rhombohedral Sb in R-3m, +1.5% biaxial strain in the (10-10) plane by PET-OMAD-S (machine-learned potential) -> ΔE vs. the undeformed cell 2.792 meV/atom, avg. in-plane stress (+ = tension) 0.995 GPa
AuPS2 in No. 8, +2.4% [001] uniaxial strain by rVV10 -> ΔE vs. the undeformed cell 1.890 meV/atom, uniaxial stress σ (positive in tension) 1.126 GPa